Computed values

We ran r2SCAN ΔSCF on r2SCAN+rVV10 geometries on an O atom (bonded to H and O, and to Zn of the surface; donating an H bond to O; one of 2 alike) of intact adsorbed H2O2 on hydroxylated wurtzite ZnO(0001) with a bridging OH density of 5.6 × 10¹⁴ cm⁻² (surface coverage 0.92 nm⁻²) (remark: the slab has an unscreened polarization field; at best metastable, as a reacted form is lower; a bond of the surface opens; less sure, as electrons probably drifted into a level that the hole pulls down) and found that its final-state (screening) contribution to the O 1s binding energy shift from the substrate line is 0.93 eV.